Calculated properties

Task: estimate the HSE06 hybrid DFT result for oxygen interstitial close to the amorphous HfO<sub>2</sub>/amorphous InGaZnO<sub>4</sub> interface (1.8 Å into the amorphous HfO2 from interface 1, bonded to 3 Hf at charge +2, bonded to 1 Ga + 2 Hf + 1 In at charge -2) (remark: one site in one model; the defect moves or rebonds away from this site; this method missed its lab check).
Answer: effective electron correlation energy, U_eff, of the defect in charge state 0 1.84 eV

Q: What does r2SCAN meta-GGA give for an O atom (bonded to 1 Ga and 2 Zn; to 2 Ga and 2 Zn without the defect; 2.67 Å from the defect) at an O vacancy holding two H (charge +2; as one H on metal and a hydroxyl; the missing O was bonded to 2 Ga and 2 Zn; nearest metals Ga at 1.8 Å, Zn at 2.2 Å, Ga at 2.3 Å, Zn at 2.5 Å and Ga at 3.2 Å) in amorphous Ga-Zn oxide (Ga:Zn = 5:1) (remark: not checked against measurements; a learned potential made the glass; without the cell's charged background, about 0.2 eV higher per unit of positive charge; with the core hole its sign may differ)?
A: The initial-state O 1s binding energy relative to the average for oxygen in the defect-free film is -0.70 eV and the O 1s binding energy shift in the initial-state approximation, relative to the same atom without the defect is -0.16 eV.

Q: What does r2SCAN meta-GGA give for a substitutional nitrogen impurity (N_O) in amorphous InGaZnO<sub>4</sub> (at an O site originally bonded to In at 2.05 Å, In at 2.06 Å, In at 2.12 Å) (remark: a learned potential made the glass; not checked against measurements, and a related check on crystals missed; a single hole may be bound too weakly; one site in one model)?
A: The E<sub>c</sub> − ε(0/-) is 0.35 eV and the ε(0/-) − E<sub>v</sub> is 0.94 eV.

Q: What does r2SCAN meta-GGA give for diffusion of Ru-site Cu via Ru vacancies in hcp ruthenium metal (path: the lowest for long-range travel) (remark: the same calculation in PBEsol missed its lab check)?
A: The migration volume ΔV<sub>m</sub> = ∂E<sub>m</sub>/∂P is 1.7 Å^3, the strain derivative of the migration barrier for biaxial strain in the (001) plane (tensile positive) is -50 meV/%, the lower limit over orientations of the slope of hopping barrier versus tensile strain, uniaxial loading along [100] is -45 meV/% and the maximum strain derivative of the migration barrier over orientations, uniaxial stress along [100] (tensile strain positive) is 33 meV/%.

Task: estimate the optB88-vdW//rev-vdW-DF2 result for Mo(C<sub>6</sub>H<sub>6</sub>)(CO)(ads) → Mo(C<sub>6</sub>H<sub>6</sub>)(ads) + CO(ads) on Mo(110) (remark: this method puts whole depositions too far uphill; close to its periodic image, so may depend on the cell's size).
Answer: ΔE<sub>rxn</sub> (species adsorbed separately) 0.57 eV

Q: What does r2SCAN+rVV10 give for a surface O atom (bonded to 3 Hf, and to Hf of the adsorbate; 0.4 Å below the adsorbate-free surface's top heavy atom) beside intact adsorbed HfCl4 on clean (-111) face of HfO<sub>2</sub> in the monoclinic phase (coverage 0.76 per nm²) (remark: partly dissociated, with a bond stretched by over 18%)?
A: The minimum O–Hf bond length is 2.10 angstrom, the distance from O to its farthest bonded Hf neighbor is 2.56 angstrom and the interatomic distance of the O-Hf bond (substrate to adsorbate) is 2.10 angstrom.

Q: What does PBE0-D3(BJ)//ωB97X-D3(BJ) give for the process InH<sub>2</sub>(NH<sub>2</sub>)(g) + e⁻ → InH(NH<sub>2</sub>)(g) + H⁺(g) + 2e⁻ (remark: not checked against measurements)?
A: The 0 K thermochemical limit for the reaction is 16.57 eV.

Task: estimate the ωB97M-V/SMD//B3LYP-D4 result for the second intermediate formed during Si–N scission of the Si3N4 model cluster SiF<sub>3</sub>-N(SiH<sub>3</sub>)<sub>2</sub> by OH⁻ in water (3 further explicit waters, etchant at 1 mol/L, associative path; at this point: adduct).
Answer: WBI(Si–N_leaving) 0.61, intrinsic atomic orbital (IAO) charge on the Si center 1.90 e and charge of the departing N atom in the intrinsic atomic orbital basis -1.33 e

Q: What does PBE0-D3(BJ) give for the gas-phase reaction HfCl(NMe2)3 → HfCl(NMe2)2 + NMe2 (remark: not checked against measurements)?
A: The bond-breaking enthalpy at 298 K is 384.7 kJ mol⁻¹ and the ΔS<sub>rxn</sub> at 298 K and 1 bar is 199 J/(mol K).

Task: estimate the ωB97M-V//ωB97X-D3(BJ) result for gaseous SbCl2Br (name: bromodichloroantimony) (remark: not checked against measurements).
Answer: first vertical ionization energy 10.35 eV, adiabatic IE 10.08 eV, electron affinity at the fixed neutral geometry 0.53 eV, adiabatic electron affinity 1.95 eV and vertical detachment energy of the anion 3.76 eV

Task: estimate the HSE06 on r2SCAN geometries result for a Zn atom (bonded to 5 O at 1.97 to 2.20 Å) in amorphous InGaZnO_x (In/Ga/Zn molar ratio 2/1/2) (defect-free, quenched sample 1) (remark: such values missed their lab check; a learned potential made the glass; the sign means little, as η is near 1).
Answer: ⁶⁷Zn quadrupolar coupling constant C_Q -23.3 MHz

Q: What does r2SCAN+rVV10 give for a gain peak (mostly the antisymmetric deformation of CH3 bonded to N) in the infrared difference spectrum (after less before, reacting groups only, field normal to the surface, 20 cm-1 line width) of the step O-H* + SiMe2(NMe2)2 → O-SiMe2(NMe2)* + HNMe2 on hydroxylated α-Al2O3(0001), with 15.3 bridging OH per nm² (1.4 nm² cell) (remark: not checked against measurements; the product may have lower forms)?
A: The increase in infrared intensity per cell (equivalent single line of the same height) is 7.7 km/mol.

Q: What does r2SCAN meta-GGA give for an O atom (bonded to 2 In and 1 Zn; 3.21 Å from the defect) at an O vacancy (charge 0; the missing O was bonded to 3 In; nearest metals In at 1.8 Å, In at 1.9 Å, In at 2.7 Å, Zn at 3.0 Å and Zn at 3.3 Å) in amorphous In-Zn-O with In:Zn = 1:1 (remark: not checked against measurements; a learned potential made the glass; with the core hole its sign may differ)?
A: The initial-state O 1s binding energy relative to the average for oxygen in the defect-free film is -0.20 eV and the O 1s binding energy shift in the initial-state approximation, relative to the same atom without the defect is 0.03 eV.

Q: What does DLPNO-CCSD(T)/CBS//B3LYP-D4 plus ωB97M-V/SMD solvation give for HF-assisted hydrolysis of the Si-Cl bond of SiH(SiH<sub>3</sub>)<sub>2</sub>-Cl (cluster model of halogen-etched Si) in water (3 further explicit waters, etchant at 1 mol/L, associative path) (remark: this method missed its lab check)?
A: The Gibbs free energy of association of the separated reactants into the reactant complex at 25 °C is 37.1 kJ mol⁻¹, the Gibbs free energy of the intermediate (adduct) relative to the separated reactants at 25 °C is 38.9 kJ mol⁻¹, the G<sub>rel</sub> of the second TS (Si–Cl bond rupture with 3 H transfers, 25 °C, isolated reactants = 0) is 48.9 kJ mol⁻¹ and the G<sub>rel</sub> of the product complex (25 °C, reference: infinitely separated reactants) is 28.8 kJ mol⁻¹.

Q: What does r2SCAN meta-GGA give for an In atom (bonded to 5 O; to 6 O without the defect; 3.65 Å from the defect) at interstitial H (charge +1; as a hydroxyl; nearest metals Zn at 2.2 Å, Zn at 2.6 Å, In at 2.6 Å, In at 2.7 Å and In at 2.8 Å) in amorphous InGaZnO_x (In/Ga/Zn molar ratio 4/2/3) (remark: not checked against measurements; a learned potential made the glass; without the cell's charged background, about 0.2 eV higher per unit of positive charge; with the core hole its sign may differ)?
A: The initial-state In 1s binding energy relative to the average for indium in the defect-free film is 0.38 eV and the In 1s binding energy shift in the initial-state approximation, relative to the same atom without the defect is 0.15 eV.

Task: estimate the HSE06 hybrid DFT result for the tetragonal polymorph of ZrO<sub>2</sub> (P42/nmc) with 12.5% of its cation sites taken by In and 12.5% by Ta (stress-free, one quasi-random Zr24In4Ta4O64 cell) (remark: not checked against measurements; the tetragonal cell is distorted, and is tetragonal only on average).
Answer: ε<sub>∞</sub> (mean) 4.63

Q: What does r2SCAN-D4//ωB97X-D3(BJ) give for the gas-phase dissociative electron attachment e⁻ + AlMe2(NHtBu) → AlMe2⁻ + NHtBu (remark: not checked against measurements)?
A: The 0 K thermochemical limit for the reaction is 3.38 eV.

Task: estimate the RPBE//rev-vdW-DF2 result for ZrBr4 adsorbed on Si-terminated ZrSi2(021) (axes c < a < b) (remark: the same calculation in rev-vdW-DF2 missed its lab check).
Answer: surface binding energy of the adsorbate, E<sub>b</sub> (negative if bound) -0.05 eV and formation energy relative to Zr(s), HBr(g) and H<sub>2</sub>(g) -5.59 eV

Q: What does rev-vdW-DF2 give for SiICH3 adsorbed on Si-terminated hexagonal MoSi2(10-11)?
A: The net QTAIM charge on the adsorbate is -0.04 e, the change in work function due to adsorption of one adsorbate per 1.07 nm² is -0.44 eV and the highest harmonic vibrational frequency of the adsorbate is 3032 1/cm.

Task: estimate the PBE0-D3(BJ) result for the gas-phase reaction GeMe3I → GeMe2I + Me.
Answer: Ge-C internuclear distance to the outgoing ligand in the undissociated reactant 1.942 angstrom, overall Wiberg-Mayer bond order between the leaving ligand and the rest of the complex 0.92, relaxed force constant of the cleaved bond, before cleavage 262 N/m, total Bader charge of the departing ligand in the reactant complex -0.35 e and electronic dissociation energy to unrelaxed fragments 366 kJ mol⁻¹

Q: What does rev-vdW-DF2//r2SCAN+rVV10 give for Al(iPr)3 adsorbed on α-cristobalite SiO2(101) with 4.9 single silanols per nm² (coverage 0.61 per nm², intact) (remark: the same calculation in r2SCAN+rVV10 missed its lab check)?
A: The adsorption energy, negative when adsorption is favourable is -1.23 eV.

Task: estimate the rev-vdW-DF2 result for the band of the C-C stretch of CH3 bonded to C (mixed with the wag of CH2 bonded to C and Si; one mode per cell) at the reacting site after the step Si-H* + Si(nPr)Cl3 → Si-Si(nPr)Cl2* + HCl on H/Si(100)-(2×1) at 1 ML coverage (one H on each dimerized Si) (1.2 nm² cell) (remark: not checked against measurements; the product may have lower forms).
Answer: IR intensity per cell with the field normal to the surface 0.1 km/mol

Task: estimate the RPBE//rev-vdW-DF2 result for SiCl<sub>3</sub>F adsorbed on Si-terminated TiSi<sub>2</sub>(111) (Strukturbericht C54) (remark: the same calculation in rev-vdW-DF2 missed its lab check).
Answer: surface binding energy of the adsorbate, E<sub>b</sub> (negative if bound) 0.20 eV and ΔE<sub>form</sub> (ref. HF(g), SiH<sub>4</sub>(g), HCl(g), H<sub>2</sub>(g)) -3.01 eV

Task: estimate the r2SCAN meta-GGA result for a free-standing 1.18 nm thick (001) film of NbAs (space group I41md) (8 atomic layers, unlike faces with the top one Nb-terminated) (remark: this method missed its lab check on elements' work functions; magnetic here, unlike the bulk, perhaps spuriously).
Answer: work function Φ averaged over both faces 4.44 eV

Task: estimate the r2SCAN + T-matrix and Boltzmann transport result for B replacing Sb (B<sub>Sb</sub>) in zinc-blende aluminum antimonide (charge -2, no free-carrier scattering, 1e20 defects/cm³) (remark: this method missed its lab check on dopants that give free carriers; the defect's scattering is probably a little low).
Answer: LTC at 300 K with a 20 nm boundary MFP 4.04 W/m·K, LTC at 300 K with a 100 nm boundary MFP 8.10 W/m·K and LTC at 300 K with a 1000 nm boundary MFP 15.7 W/m·K

Q: What does DD-r2SCAN give for interstitial O next to interstitial O in beta-Si3N4 (space group P63/m) (in its lowest form at each charge) (remark: the supercell may bias an open shell's anisotropy; not checked against measurements)?
A: The lowest eigenvalue of the elastic dipole tensor in charge state -1, with the Fermi level at the VBM (positive for lattice expansion) is 7.8 eV, the intermediate principal double-force moment of the defect (elastic dipole, positive = expansive), charge -1, Fermi level at the top of the valence band is 19.4 eV and the largest elastic dipole eigenvalue at charge -1, Fermi energy at the valence-band maximum (positive if the lattice expands) is 30.8 eV.

Q: What does r2SCAN meta-GGA give for Pt2Si (space group I4/mmm) (in tension along [110], other stresses relaxed)?
A: The transverse strain along [001] at 1% tensile strain is -0.6 %, the transverse strain along [001] at 1.75% tensile strain is -1.1 % and the transverse strain along [001] at 2.1% tensile strain is -1.4 %.

Task: estimate the rev-vdW-DF2//r2SCAN+rVV10 result for the etch reaction ZrO2(s) + 4 Hhfac(g) → Zr(hfac)4(g) + 2 H2O(g) of bulk crystalline ZrO<sub>2</sub> (space group P21/c) (remark: only r2SCAN+rVV10 has a lab check's verdict).
Answer: total reaction energy per atom removed -0.59 eV

Q: What does ωB97M-V/SMD//B3LYP-D4 with no outer waters give for the aqueous-phase ligand exchange between [SnF<sub>4</sub>(H<sub>2</sub>O)<sub>2</sub>] and F⁻ yielding [SnF<sub>5</sub>(H<sub>2</sub>O)]⁻ + H<sub>2</sub>O (remark: this method missed its lab check; the method's mean absolute error on like measurements is 8.1 log units)?
A: The log stability constant (log₁₀ K) at 25 °C is 20.8 and the standard free energy of reaction (ΔG°_r, 25 °C) is -119.0 kJ mol⁻¹.

Q: What does rev-vdW-DF2 on r2SCAN+rVV10 geometries give for the reaction Si-O + H2O → Si-OH + H-O of one molecule with one Si-O bond in phosphosilicate glass (PSG) with P:Si = 1:8 (Si<sub>32</sub>P<sub>4</sub>O<sub>74</sub> model) (mean over 3 typical bonds) (remark: barely checked against measurements; the glass is a bond-switching model; probably about 0.2 eV too low, to judge by coupled cluster on molecules)?
A: The barrier to reaction from the molecule's energetically most favourable state beside the bond is 1.63 eV.

Q: What does r2SCAN+rVV10 give for adsorbed Mo(C<sub>6</sub>H<sub>6</sub>)<sub>2</sub> on bare Cu(111) (coverage 1.14 per nm², intact) (remark: this method missed its lab check)?
A: The adsorption energy, negative when adsorption is favourable is -1.05 eV.

Q: What does r2SCAN+rVV10 give for V grown pseudomorphically on clean θ-TaN(0001) with Ta termination (2 monolayers) (remark: the slab's magnetism may be an artefact)?
A: The work function is 3.67 eV, the minimum first-layer–substrate Ta distance is 2.68 angstrom, the net atomic charge from Bader analysis, per first-layer atom is 0.20 e, the surface-layer spin moment per atom, magnitude, from Hirshfeld analysis is 2.16 μB and the E<sub>d</sub> − E<sub>F</sub> of the surface layer is 0.76 eV.